First-principles data

Compound & Space group & System & Functional & Remark & Result \\
\hline
Zr$_{3}$VIn$_{2}$C$_{2}$ & P3m1 & - & DFT (PBEsol) & - & average DOS within approximately ±0.2 eV of the Fermi level 0.391 states/eV per atom; polycrystalline shear modulus in the Voigt-Reuss-Hill approximation 90.03 GPa; modulus of elasticity (Hill average) 220.3 GPa; C11 262.4 GPa; C12 70.76 GPa; C13 71.86 GPa \\
Ta$_{5}$Pd & P4/mmm & - & DFT-LDA & - & average DOS within approximately ±0.2 eV of the Fermi level 0.985 states/eV per atom \\
CrMoCN & P3m1 & (11-20) surface, 5.6 Å film & r2SCAN+rVV10 & - & average DOS within approximately ±0.2 eV of the Fermi level 0.632 states/eV per atom \\
Sc4SiPS2 & - & (100) film, about 10 Å thick & DFT (PBEsol) & doubtful & average DOS within approximately ±0.2 eV of the Fermi level 0.286 states/eV per atom \\
MgIn$_{8}$ & I4/mmm & (001) surface, film 7.3 angstroms in thickness & DFT (PBEsol) & doubtful & average DOS within approximately ±0.2 eV of the Fermi level 0.184 states/eV per atom \\
eta-AuSn$_{4}$ & Ccce & (010) surface, film 11.8 angstroms in thickness & vdW-DF-C09 & doubtful & average DOS within approximately ±0.2 eV of the Fermi level 0.525 states/eV per atom \\
La2AgSi & P21/m & (010) surface, 8.8 Å film & DFT-LDA & - & average DOS within approximately ±0.2 eV of the Fermi level 1.089 states/eV per atom \\
LaAg$_{5}$Zn$_{7}$ & C2 & (100) surface, film 13.7 angstroms in thickness & r2SCAN meta-GGA & - & average DOS within approximately ±0.2 eV of the Fermi level 0.452 states/eV per atom \\
TiNbSi$_{4}$ & F222 & (110) surface, film 8.3 angstroms in thickness & r2SCAN meta-GGA & - & average DOS within approximately ±0.2 eV of the Fermi level 0.415 states/eV per atom \\
Hf4C3 & R-3m & (11-20) surface, 8.2 Å film & HSE06 hybrid DFT & - & average DOS within approximately ±0.2 eV of the Fermi level 0.300 states/eV per atom \\
Co$_{6}$Pd & I4/mmm & (100) surface, film 6.3 angstroms in thickness & r2SCAN+rVV10 & - & average DOS within approximately ±0.2 eV of the Fermi level 0.889 states/eV per atom; degree of spin polarisation around E$_{F}$ -71.06 %; largest atomic spin magnetic moment 2.127 μ_B \\
TaRu$_{2}$In & Fm-3m & (110) surface, film 6.7 angstroms in thickness & WC & doubtful & average DOS within approximately ±0.2 eV of the Fermi level 0.832 states/eV per atom \\
CaPtZn$_{3}$ & - & slab model of the (110) surface, ~10 Å thick ({112} of the parent tetragonal lattice), outermost Ca replaced by La & r2SCAN meta-GGA & - & average DOS within approximately ±0.2 eV of the Fermi level 0.465 states/eV per atom \\
La$_{2}$Al$_{2}$Ge & Cmcm & (100) surface, film 6.1 angstroms in thickness & r2SCAN meta-GGA & doubtful: the cells may differ in a second way, such as a distortion that only some of them made, so their differences needn't come from the stated change & average DOS within approximately ±0.2 eV of the Fermi level 0.602 states/eV per atom \\
V3Ir & Fm-3m & (110) surface, 6.3 Å film & HSE06 hybrid DFT & - & average DOS within approximately ±0.2 eV of the Fermi level 0.746 states/eV per atom \\
IrRhZn$_{4}$Si$_{2}$ & - & slab model of the (11-20) surface, roughly 8 Å in thickness, outermost Ir sites occupied by Pt & HSE06 hybrid DFT & - & average DOS within approximately ±0.2 eV of the Fermi level 0.141 states/eV per atom \\
CaZn & R-3m & - & TM & - & average DOS within approximately ±0.2 eV of the Fermi level 0.776 states/eV per atom; ⟨v$_{F}$⟩ 4.942 10⁵ m/s \\
Mo$_{2}$C & Pnnm & (010) surface, film 5.2 angstroms in thickness & r2SCAN meta-GGA & - & average DOS within approximately ±0.2 eV of the Fermi level 0.853 states/eV per atom \\
HfRhCoGa & F-43m & - & MS0 & - & average DOS within approximately ±0.2 eV of the Fermi level 0.281 states/eV per atom; ⟨v$_{F}$⟩ 4.800 10⁵ m/s; degree of spin polarisation around E$_{F}$ 93.48 %; largest atomic spin magnetic moment 1.273 μ_B \\
Rh$_{4}$Pt$_{5}$Zn & P4/mmm & - & DFT (PBEsol) & - & average DOS within approximately ±0.2 eV of the Fermi level 1.478 states/eV per atom \\
HfZr$_{2}$ & P6/mmm & - & HSE06 hybrid DFT & - & average DOS within approximately ±0.2 eV of the Fermi level 0.528 states/eV per atom; ⟨v$_{F}$⟩ 4.116 10⁵ m/s \\
Hf4ZrC2N3 & C2/m & - & optB88-vdW & - & average DOS within approximately ±0.2 eV of the Fermi level 0.235 states/eV per atom \\
PdNi$_{3}$ & C2/m & (010) surface, film 6.4 angstroms in thickness & DFT-LDA & - & average DOS within approximately ±0.2 eV of the Fermi level 1.843 states/eV per atom; degree of spin polarisation around E$_{F}$ -77.11 %; largest atomic spin magnetic moment 0.817 μ_B \\
LaIr2In2 & I4/mmm & (100) surface, 4.3 Å film & vdW-DF-cx & - & average DOS within approximately ±0.2 eV of the Fermi level 0.535 states/eV per atom \\
Fe$_{5}$WSi$_{4}$ & P4/mmm & (110) surface, film 5.8 angstroms in thickness & DFT (PBEsol) & - & average DOS within approximately ±0.2 eV of the Fermi level 0.947 states/eV per atom \\
NbMo4 & I4/m & (100) surface, 3.5 Å film & HISS & - & average DOS within approximately ±0.2 eV of the Fermi level 0.735 states/eV per atom \\
TiVAs & P4/nmm & (100) surface, film 7.1 angstroms in thickness & r2SCAN+D3(BJ)+SOC & - & average DOS within approximately ±0.2 eV of the Fermi level 0.686 states/eV per atom \\
BaMg$_{2}$Si$_{2}$ & I4/mmm & - & MVS & - & average DOS within approximately ±0.2 eV of the Fermi level 0.136 states/eV per atom \\
CoPt & P-3m1 & (10-10) surface, film 4.6 angstroms in thickness & HSE06 hybrid DFT & doubtful: the cells may differ in a second way, such as a distortion that only some of them made, so their differences needn't come from the stated change & average DOS within approximately ±0.2 eV of the Fermi level 0.315 states/eV per atom; degree of spin polarisation around E$_{F}$ -11.77 %; largest atomic spin magnetic moment 2.243 μ_B \\
CaPtPdGa$_{2}$ & P4/nmm & - & r2SCAN meta-GGA & - & average DOS within approximately ±0.2 eV of the Fermi level 0.438 states/eV per atom \\
CaCu$_{2}$Al$_{2}$ & I4/mmm & (100) surface, film 8.3 angstroms in thickness & MS-B86bl & doubtful & average DOS within approximately ±0.2 eV of the Fermi level 0.491 states/eV per atom \\
PtIn$_{5}$ & I4/mcm & (100) surface, film 7.0 angstroms in thickness & HSE06 hybrid DFT & - & average DOS within approximately ±0.2 eV of the Fermi level 0.360 states/eV per atom \\